DFT results

Task: estimate the PBEsol result for AuGaSe<sub>2</sub> [P4<sub>2</sub>/m].
Answer: formation enthalpy -0.31 eV atom⁻¹

Task: estimate the r2SCAN result for CdSc<sub>2</sub>SeTe<sub>3</sub> [P1].
Answer: frequency of the lowest Γ-point optical mode (negative values denote imaginary frequencies) 39.75 cm^-1, average electronic part of the relative permittivity 6.407 and orientationally averaged refractive index in the long-wavelength limit 2.531

Task: estimate the LDA result for HgZnTe<sub>2</sub> [Pmc2<sub>1</sub>].
Answer: formation enthalpy -0.25 eV atom⁻¹

Q: What does HSE06 give for CuSc4AlTe8 [P-42m] (on the lattice of CuIn4AlTe8)?
A: The calculated lowest direct band-gap energy E<sub>dir</sub> is 1.753 eV.